Calculated properties

We ran r2SCAN+rVV10 on PtRh2Te6 (P-31m) and found that its colour CIELAB (L*) is 80, its colour CIELAB (a*) is 0.00, its colour CIELAB (b*) is -1 and its colour CIELAB (C*) is 1.